DFT results

When Sn3Ge2Pb7 [Cm] is calculated with DFT-PBEsol, the elastic Debye temperature is 135.0 K.